DFT results

Ge3SiC2 (space group P3m1), at 2 GPa by LDA → near-Fermi-level density of states (DOS, window half-width ≈ 0.2 eV) 0.303 states/eV per atom
TeSe$_3$ (space group P4/mmm, No. 123), under uniaxial strain of -0.8% in the [001] direction by LDA (remark: doubtful) → near-Fermi-level density of states (DOS, window half-width ≈ 0.2 eV) 0.485 states/eV per atom